Q: What does HISS give for an O vacancy near the nitrided SiO₂/Si(001) interface (d = 0.9 Å into Si from interface 1, 2 bonded Si neighbours) (remark: one site in one model; shallow levels aren't counted)?
A: The equilibrium charge state for any Fermi level position in the Si gap is 0.00 e.